At the HSE level, ordered ZnSe0.2S0.6Te0.2 (Cm, #8) (remark: doubtful: it includes the strain energy of another functional's geometry) shows a mixing enthalpy with respect to Imm2 Zn5Se4Te and Imm2 Zn5S4Te of 3.606 meV atom⁻¹.